First-principles data

vapor-phase oxidative insertion of the acetylacetonate complex Cu(acac) into HCl yielding CuH(acac)Cl, acac: acetylacetonate | ωB97X-D3(BJ) | Hirshfeld charge on the Cu in the first reactant: 0.41 e | Cl-H distance (reacting bond in the second reactant): 1.28 Å | Cl-H Mayer bond order (reacting bond in the second reactant): 0.99 | Hirshfeld charge on the Cl in the second reactant: -0.13 e
the gas-phase oxidative addition Cu(hfac) + NH3 → CuH(hfac)(NH2), hfac: hexafluoroacetylacetonate | ωB97X-D3(BJ) | Hirshfeld charge on the Cu in the first reactant: 0.47 e | N-H distance (reacting bond in the second reactant): 1.01 Å | N-H Mayer bond order (reacting bond in the second reactant): 1.00 | Hirshfeld charge on the N in the second reactant: -0.33 e